First-principles data

r2SCAN+U gives Sr4CoNbO8 in Cmmm a theoretical density of 5.57 g/cm³ and an energy above the convex hull of competing phases of -27 meV/atom.
VASP (HSE06) gives ⅔ H + ⅓ Cl on the C face of 3C-SiC(111) at +2% strain a depth of the valence band maximum below the vacuum level of 6.00 eV and an Eea of 3.88 eV.
r2SCAN predicts that YRu3B2 in P6/mmm has an E_f of -0.5 eV atom⁻¹.
r2SCAN predicts that BaCaCu3 in R-3m has a theoretical density of 4.81 g/cm³, an E_coh of 3.20 eV atom⁻¹ and a density of states at the Fermi energy of 0.63 per eV per atom.
r2SCAN+D4 predicts that lutetium oxyfluoride (LuOF) in No. 166 has a magnetization M of 0.0 μB per atom.
PET-MAD corrected by r2SCAN+U, by classical dynamics gives Ba5Ni3Ti2O15 in No. 164 (element: O, temperature: 1200, vacancies: 2) (remark: an upper limit) a log₁₀ of the oxygen self-diffusion coefficient (or its upper limit) from molecular dynamics with a DFT-corrected interatomic potential at 1200 K with 2% of O sites vacant of -7.14 cm²/s and a log O-ion conductivity (or upper bound) at 1200 K with 2% O vacancies of -1.91 log₁₀ of S/cm.
G0W0 from r2SCAN predicts that PbYBiO6 in No. 149 has a computed electronic energy gap Eg in the G0W0 approximation of 3.04 eV.
r2SCAN+rVV10 with independent particles and HSE06's gap, at long wavelengths gives Be2PoTe in No. 156 (gap: HSE06, wavelength: 589, thickness: 500) a zero-frequency IPA refractive index n(0) of 2.73 and a Δn(ω→0) in the IPA of 0.032.
r2SCAN gives ZrTa4B10 in No. 166 a theoretical density of 10.66 g/cm³, an energy above the convex hull of competing phases of 28 meV/atom, an E_coh of 7.41 eV atom⁻¹ and a density of states at the Fermi energy of 0.18 per eV per atom.
r2SCAN predicts that La3CuBeS6 in No. 173 has a shear modulus μ of 20 GPa and a Young modulus of 53 GPa.
r2SCAN predicts that a He interstitial (He_{i}) in ZrNiGa2 in No. 107 has an E_bind (single He interstitial) of -3.03 eV, a change in cell volume induced by one extra helium atom of 8.4 Å³ and a change in the cell's net magnetic moment due to a single helium interstitial of 0.00 μ_B.
PBE predicts that CaScGa in I4/mmm has an atomic volume of 26 A^3/atom.
optB86b-vdW gives ZrTeSe in No. 11 a theoretical density of 5.89 g/cm³, an energy above the convex hull of competing phases of 10 meV/atom and a density of states at the Fermi energy of 0.18 per eV per atom.
r2SCAN gives NbSiP in No. 129 a theoretical density of 5.54 g/cm³, an energy above the convex hull of competing phases of 16 meV/atom, an E_coh of 5.55 eV atom⁻¹ and a density of states at the Fermi energy of 0.23 per eV per atom.
HSE06 predicts that trigonal cesium bismuth bromide has a computed energy band gap of 3.1 eV. Experimentally, Cs3Bi2Br9 (P-3m1) has a band gap of 2.5 eV.
VASP (PBEsol) predicts that SnSe:Na ([Na] = 10^16.3 cm⁻³, growth temperature 300 °C, anion share 1) (remark: an upper limit) has a decimal logarithm of the compensation charge density in cm⁻³ of 12.
VASP (PBE+U) gives Li paired with O in Al3Ga33N36 an energy level above the valence-band maximum (VBM) of 0.9980 eV, a barrier to non-radiative hole capture of 0.110 eV, a log10 hole capture coefficient of -5.88 cm³/s and a DLTS signal peak temperature Tp of 419 K.
r2SCAN predicts that NpSiTe in P21/m has an atomic volume of 26 A^3/atom.
r2SCAN+rVV10 gives CsPt2Zn2 in No. 139 a theoretical density of 10.32 g/cm³, an energy above the convex hull of competing phases of 337 meV/atom, an E_coh of 3.44 eV atom⁻¹ and a density of states at the Fermi energy of 0.30 per eV per atom.
r2SCAN predicts that barium metatantalate (BaTa2O6) in No. 38 has an E_f of -3.3 eV atom⁻¹.
DD-r2SCANH with spin-orbit coupling predicts that defect chalcopyrite cadmium gallium selenide has a computed energy band gap of 2.7 eV. Experiment gives CdGa2Se4 (I-4) a band gap of 2.43 eV (single crystal, photoelectric measurements).
r2SCAN+rVV10 predicts that YSb2O4Cl in No. 123 has a magnetization M of 0.0 μB per atom.
r2SCAN+rVV10 gives the (001) surface of CeP2 in P21/c (remark: perhaps lowered by a distortion) a surface energy σ of 1.1 J/m^2.
PBE predicts that BaLa3Sb2 in P4/nmm has a theoretical density of 6.21 g/cm³, an energy above the convex hull of competing phases of 23 meV/atom, an E_coh of 4.21 eV atom⁻¹ and a density of states at the Fermi energy of 1.25 per eV per atom.